DFT results

optB88-vdW//rev-vdW-DF2 predicts that SiI₃CH₃/MoSi₂(110) (tetragonal phase, Mo/Si-terminated) (remark: the same calculation in rev-vdW-DF2 missed its lab check) has a binding energy to the surface (negative if bound) of -2.94 eV and a ΔE_f [CH₄(g)/SiH₄(g)/HI(g)/H₂(g) reference] of -4.94 eV. r²SCAN ΔSCF on r²SCAN+rVV10 geometries predicts that a C atom (bonded to 3 H and N; one of 6 alike) of intact adsorbed HfCp(NMe2)3 on uncovered (110) face of molybdenum (surface concentration Γ = 0.89 nm⁻²) (remark: not checked against measurements) has a ΔE_B(C 1s) relative to gas-phase CpHf(NMe2)3 (C bound to 3 H and N), with Φ of the adsorbate-free surface added to the adsorbate's E_B of -0.29 eV, an initial-state part of the C 1s shift (relative to C bonded to 3 H and N in gaseous HfCp(NMe2)3, after adding the adsorbate-free surface's work function) of 2.24 eV and a final-state (screening) part of the C 1s shift (relative to C bonded to 3 H and N in gaseous HfCp(NMe2)3, after adding the adsorbate-free surface's work function) of -2.53 eV. PBE0-D3(BJ)//ωB97X-D3(BJ) gives gaseous TiF3(NMe2) (name: (dimethylamido)trifluorotitanium) (remark: not checked against measurements) a vertical ionization potential of 9.33 eV, an adiabatic ionization potential of 8.68 eV, a vertical EA of 0.27 eV, an EA_adiab of 1.05 eV and a vertical detachment energy (VDE) of the anion of 1.74 eV. HSE06 hybrid DFT predicts that a Te substitutional on O in beta-Ga₂O₃ (#12) (O sublattice position coordinated by 3 Ga atoms, mean separation 1.91 Å, total spin magnetization 0 μB (charge state +6), 1 μB (charge state +5), metastable state of the +6 defect) (remark: it has rearranged away from the named sites; the same atoms are lower as another defect; one charge is never the lowest (negative U); an unsure charge correction) has a charge-state transition level (+6/+5) referenced to the VBM of 1.50 eV and a charge-state transition level (+6/+5) under the CBM of 2.71 eV. r²SCAN + harmonic transition-state theory gives a Ge-centred dangling bond with Si₂Ge back-bonds near the SiO₂/Si₀.₇₅Ge₀.₂₅(001) interface with Si₀.₇₅Ge₀.₂₅ at its own relaxed lattice constant (0.9 Å into the Si0.75Ge0.25 from interface 1, total charge 0, reaction: Ge• + H2 → Ge-H + H) (remark: one path at one site in one model; the released atom ends up bonded, not free; an end point may not be fully relaxed; only H's modes are counted; no tunnelling; the same calculation in HSE06 missed its lab check) a forward H/D kinetic isotope effect at 125 °C of 4.0, a forward H/D kinetic isotope effect at 400 °C of 2.7, a reverse H/D kinetic isotope effect at 125 °C of 2.4 and a reverse H/D kinetic isotope effect at 400 °C of 1.8. HSE06 ΔSCF on r²SCAN+rVV10 geometries gives a surface O atom (bonded to 2 Ga, and to In of the adsorbate; 0.4 Å below the adsorbate-free surface's top heavy atom) beside intact adsorbed InEt3 on clean amorphous InGaZnO₄ surface (surface concentration Γ = 0.86 nm⁻²) (remark: its lab check passed, but had no case like this; one small patch, and a learned potential made the glass; at best metastable, as a reacted form is lower) an O 1s core-level binding energy (CLBE, from the surface's pre-adsorption vacuum level, aligned to one measured peak) of 536.46 eV and a ΔBE(O 1s) vs. the substrate peak of 0.41 eV. transition-state theory on rev-vdW-DF2//r²SCAN+rVV10 gives pentakis(dimethylamido)tantalum adsorbed on a full inhibitor layer of acetic acid (bound by AcOH + OH* → C2H3O2* + H2O; 3.4 per nm²), less one molecule per cell, on a-SiO₂ slab with 4.1 surface OH per nm² (cell footprint 1.45 nm², gas pressure set to 10 Pa) (remark: not checked against measurements; one patch of a glass that a learned potential made; the slab has a lower form; with estimated vibrations) a lg θ_eq for molecular adsorption at 250 °C, with no reactions considered of -9.7. RPBE//rev-vdW-DF2 gives SiI₃N(CH₃)₂* decomposition to N(CH₃)₂* and SiI₃* over the Si-terminated (210) facet of TiSi (lattice parameters ordered b < c < a) (remark: only an estimate, as no saddle converged; further bonds break past the saddle) an E_a from the adsorbed reactant of 1.16 eV and a saddle-point energy with respect to the gaseous reactant of 1.24 eV. r2SCAN meta-GGA gives a Rh substitutional on Ga in wurtzite GaN (remark: the spin is unsure) a Rh local moment for q = -1 (PAW sphere) of 1.96 Bohr magnetons. HSE06 hybrid DFT predicts that O vacancy near the amorphous HfO₂/amorphous InGa₃Zn₂O₈ interface (distance to interface 1 = 2.5 Å, in a-InGa₃Zn₂O₈, nearest neighbors 2 × Ga, 1 × In) (remark: one site in one model; the glass itself may hold the carrier; includes a wider rearrangement of the stack; a lower structure may be missing; this method missed its lab check; includes rebonding) has a mass-weighted distortion ΔQ (+2/0) of 20.7 amu^½ Å. ωB97M-V//ωB97X-D3(BJ) gives the gas-phase dissociation RuMeF → RuMe + F (remark: not checked against measurements) a bond dissociation energy at 0 K of 4.54 eV. r2SCAN meta-GGA predicts that an In atom (bonded to 6 O; 3.81 Å from the defect) at interstitial H (charge -1; as H on metal; nearest metals Zn at 1.7 Å, In at 2.0 Å, Zn at 3.0 Å, In at 3.0 Å and Zn at 3.5 Å) in a-InGaZnO (In:Ga:Zn = 2:1:3) (remark: not checked against measurements; a learned potential made the glass; usually not the lowest form at this charge; without the cell's charged background, about 0.2 eV higher per unit of positive charge; with the core hole its sign may differ) has an In 1s binding energy shift in the initial-state approximation, relative to the In mean in the pristine film of 0.03 eV and an initial-state In 1s core-level binding energy shift relative to the same atom in the defect-free structure of -0.04 eV. ωB97M-V//ωB97X-D3(BJ) predicts that the ionizing collision of an electron with a free CH₂BrI molecule producing CH₂Br + I⁺ + 2e has a 0 K thermochemical limit for the reaction of 12.40 eV. ωB97M-V without VV10//ωB97X-D3(BJ) predicts that gaseous SnMe3(OCH2CF3) (name: trimethyl(2,2,2-trifluoroethoxo)tin) (remark: not checked against measurements) has an isotropic static electronic polarizability of 16.0 Å^3. HSE06-D3(BJ)//r²SCAN+rVV10 with a CCSD(T) cluster correction gives the etch step (*Si)GeF3 + F(g) → *Si• + GeF4(g) (F• breaking the last Ge-Si back bond, from the Ge side; once the site has reacted with 2 F2; Ge in place of the reacting Si atom) on (2×1)-reconstructed Si(100) carrying one F on every dimer atom (in-plane supercell area: 1.18 nm2) (remark: not checked against measurements; its electronic state is in doubt) a final-state energy before desorption, relative to the separated reactants of -3.33 eV and an E_des of the gaseous product of 0.44 eV. ωB97M-V//r²SCAN+rVV10 gives Co(CO)₃(NO) on an amorphous Al₂O₃ film surface with [OH] = 7.2 nm⁻² (intact molecule, surface coverage 0.90 nm^-2) (remark: not checked against measurements; one small patch, and a learned potential made the glass; the surface is metastable, as it has a lower form) a ΔE_ads (negative means binding) of -0.69 eV. PW6B95-D3(BJ)//ωB97X-D3(BJ) predicts that an intermediate of the gas-phase ligand exchange Rh(cod)Cp + AlH3 → RhH(cod) + AlH2Cp (singlet, with both the old and the new bonds; cod: 1,5-cyclooctadiene) (remark: not checked against measurements) has an enthalpy relative to the separated reactants at 298 K of -62.4 kJ mol⁻¹. r²SCAN+rVV10 gives the reaction Si2Cl6 → SiCl3* + SiCl3* (dissociative adsorption; SiCl3 = trichlorosilyl) on bare β-Si3N4(0001) (1.50 nm² cell) a saddle-point distance R(Si···N) of the bond formed in the reaction of 1.70 angstrom, a Si-Si distance at the transition state (a bond that the reaction forms) of 2.76 Å and a Si-Si distance at the transition state (a bond that the reaction breaks) of 2.71 Å. r²SCAN+rVV10 predicts that wurtzite-structure AlN with 6.25% cation-site occupancy by hafnium and 2.08% charge-compensating metal-site vacancies ((0001) film, +3% epitaxial strain, one Al₄₄Hf₃N₄₈ SQS supercell) has a mean net Bader charge of Al of 2.50 e, a mean net Bader charge of Hf of 2.36 e and a mean net Bader charge of N of -2.43 e. HSE06 on r²SCAN geometries predicts that an O atom (bonded to 1 Ga and 3 Zn; 2.79 Å from the defect) at an O vacancy holding two H (charge +2; as one H on metal and a hydroxyl; the missing O was bonded to 1 Ga and 3 Zn; nearest metals Ga at 1.7 Å, Zn at 2.0 Å, Zn at 2.1 Å, Zn at 2.4 Å and Ga at 3.3 Å) in amorphous In-Ga-Zn oxide (In:Ga:Zn = 1:3:6) (remark: such values missed their lab check; a learned potential made the glass; includes a lasting rearrangement of the glass) has a ¹⁷O quadrupolar coupling constant C_Q of -2.34 MHz. r²SCAN+rVV10 gives Ta_Al substitutional defect at the 180° DW on (10-10) in wz-AlN (zigzag IDB*, defect charge +2 e, 1 defect/185 Å² of domain wall) a distance from Ta to its nearest bonded neighbour at the lowest-energy domain-wall site of 1.92 angstrom, a Bader atomic charge of Ta in the minimum-energy configuration at the domain wall of 2.54 e, a minimum Ta bond length in the lower-energy domain of 1.94 angstrom and a Bader charge on Ta in the energetically favoured domain of 2.54 e. RPBE gives pseudomorphic Zr on Mo(100) (remark: the same calculation in r2SCAN+rVV10 missed its lab check on wetting) a wetting energy per atom for monolayer 1 (relative to unstrained bulk metal, negative if wetting is favorable) of -1.12 eV, a film growth energy per atom for monolayer 2, referenced to the relaxed bulk metal of 0.12 eV, a film growth energy per atom for monolayer 3, referenced to the relaxed bulk metal of 0.04 eV, a Δγ for the first monolayer, bulk-metal reference of -1.78 J/m2, a per-atom atomization energy of the first adsorbed monolayer, to free atoms and the bare substrate of 6.78 eV and an energy per atom to bury the first monolayer beneath the top substrate layer of 1.47 eV. rev-vdW-DF2 gives Ru(EtCp)2 adsorbed on Ru(0001) precovered with 3.8 NH per nm² (1.59 nm² cell) an adsorbate net charge from Bader charge analysis of -0.07 e, an adsorbate-induced work function change of -0.70 eV and a largest harmonic frequency of the adsorbed species of 3164 1/cm. rev-vdW-DF2 gives the reaction N2H4* → 2 NH2* on Ir(111) precovered with 1.9 (MeCp) per nm² (periodic surface cell of 1.61 square nanometres) (remark: this method missed its lab check on clean surfaces' barriers) an E_a from the adsorbed reactant of 0.30 eV and a reverse reaction barrier with respect to separately adsorbed products of 1.35 eV. r2SCAN meta-GGA predicts that heavily titanium-doped SnO₂ (P42/mnm) with 2.08% tin-site substitution (5.7×10²⁰ cm⁻³) (neutral dopants on a regular lattice, r2SCAN cell of the dopant-free crystal, SOC off) (remark: not checked against measurements) has a mean energy of the third-lowest Ti d level in the conduction band (above the valence band edge) of 5.33 eV, a bottom of the third-lowest Ti d level in the conduction band (above the valence band edge) of 4.84 eV, a top of the third-lowest Ti d level in the conduction band (above the valence band edge) of 5.60 eV, a filling of the third-lowest Ti d level in the conduction band of 0.0 % and a share on Ti of the third-lowest Ti d level in the conduction band of 33 %. HSE06 + Boltzmann transport with a constant mean free path gives δ-Ni₅Ga₃ (DFT-r2SCAN optimised structure, c_0 < a_0 < b_0) (remark: the same calculation in r2SCAN missed its lab check) an apparent charge-carrier density from the modulus of the mean Hall constant at 295 K of 2.72 ×10²² cm⁻³ and a Hall mobility per nm of mean free path at 295 K of 1.76 cm²/Vs. r²SCAN+rVV10 predicts that Mo(CO)6 adsorbed on a full inhibitor layer of acetic acid (bound by AcOH → C2H3O2* + ½ H2; 7.4 per nm²) on clean (110) facet of W (1.48 nm² periodic slab model) (remark: not checked against measurements) has an E_ads of the molecule (negative = bound) of -0.39 eV. transition-state theory on r²SCAN+rVV10 gives the reaction Ti-O + H2O → Ti-OH + H-O of one molecule with one Ti-O bond in SrTiO₃ in the amorphous state (single representative site, bond length 1.78 Å, nearest neighbors 4 O for the attacked Ti and 1 Ti and 3 Sr for the leaving O, whose other bonds lie at 99°, 108° and 133° to the breaking bond) (remark: not checked against measurements; a learned potential made the glass; other bonds change too; the search is unsure in glasses with a metal; the attacked bond doesn't fully break; no tunnelling or back reaction) a log10 of the reaction rate per bond in s⁻¹ at 400 °C, in equilibrium with the gas at 1 bar of 0.6 and a log10 of the reaction rate per bond in s⁻¹ at 900 °C, in equilibrium with the gas at 1 bar of 2.4. HSE06 hybrid DFT gives O vacancy near the amorphous Al₂O₃/amorphous InGaZn₄O₇ interface (d = 5.0 Å from interface 2 into a-InGaZn₄O₇, first shell 1 Ga / 3 In / 1 Zn) (remark: one site in one model) a total spin magnetization in charge state 0 of 0.00 Bohr magnetons and a min. Ga-In distance across vacancy (charge state 0) of 3.04 angstrom. transition-state theory on rev-vdW-DF2//r²SCAN+rVV10 predicts that the reaction O-H* + MoCl5 → O-MoCl4* + HCl at a full inhibitor layer of acetylacetone (enol) (bound by Hacac + OH* → C5H7O2* + H2O; 3.0 per nm²) on hydroxylated (-111) surface of monoclinic ZrO₂, with 4.5 bridging OH groups per nm² (cell footprint 1.33 nm², gas pressure set to 10 Pa) (remark: not checked against measurements; an unconfirmed saddle; with estimated vibrations) has a log10 of the reactive sticking coefficient at 400 °C of -16.4. RPBE gives a N3≡Ga• dangling bond near the SiO₂/GaN polar-face interfaces (0.7 Å into the GaN from interface 1, the Ga face, (0001), of GaN against SiO2, total charge 0, reaction: Ga• + H2O → Ga-OH + H) (remark: one path at one site in one model; the released atom ends up bonded, not free; may include a change elsewhere in the stack; not checked against measurements) an energy change from the isolated neutral dangling bond and gaseous H₂O to the initial state of -0.65 eV and an energy of the transition state with respect to the neutral dangling bond plus free H₂O of 0.94 eV. rev-vdW-DF2 predicts that Mo on Se's site in free-standing monolayer MoSSe (Janus 2H) has a favored charge state with the Fermi energy at the gap centre of 0.00 e.